We ran r2SCAN on Zn3BeS4 [P6_3mc, No. 186] and found that its density ρ is 3.80 g/cm^3, its formation energy ΔEcp relative to the most competing phases is 17 meV per atom and its atomisation energy per atom is 3.53 eV atom⁻¹.

When CeTiN2 [Pnma] is calculated with r2SCAN, the calculated energy band gap is 0.00 eV.

When the (101) surface of BSBr [P212121] is calculated with r2SCAN+rVV10, the γ_surf is 0.12 J/m^2.

When LiAl2O4H [P-3m1, No. 164] is calculated with r2SCAN, the calculated min. direct gap is 7.20 eV.

We ran r2SCAN+rVV10 on titanium tritelluride (TiTe3) [P2_1/m, No. 11] and found that its calculated energy band gap is 0.00 eV.

We ran r2SCAN+U on hexagonal delafossite copper scandium oxide (temperature: 300) and found that its r2SCAN+U BTE mean phonon thermal conductivity at 300 K neglecting phonon-isotope scattering is 27.45 W/(m·K), its four-phonon contribution to the total scattering rate of heat-carrying phonons at 300 K (BTE, r2SCAN+U) is 12.7 % and its Λ50 (r2SCAN+U phonon BTE, 300 K) is 86.9 nm.

We ran r2SCAN on AgGa3 [R-3m] and found that its root-mean-square Fermi speed ⟨v_F²⟩^(1/2) is 12.86 10⁵ m/s, its a-axis plasma frequency is 9.42 eV, its Drude plasma frequency for E ∥ b is 9.42 eV and its ħω_p,c is 6.62 eV.

We ran r2SCAN on the (11-22) surface of Ca3Mg6Si5 [P6_3/m, No. 176] (remark: may be polar) and found that its γ_surf is 0.96 J/m^2.

When IrZn5 [P3m1] is calculated with PBEsol, the K0 is 124 GPa.

When Cr2ZrVO6 [P-31c, No. 163] is calculated with r2SCAN, the K0 is 225 GPa.

We ran HSE06 on Mg3H2O2 [R-3m, No. 166] and found that its calculated min. direct gap is 6.25 eV.

We ran r2SCAN on CsAlSn4Ge [I-4m2] and found that its volume is 34.3 Å3/atom.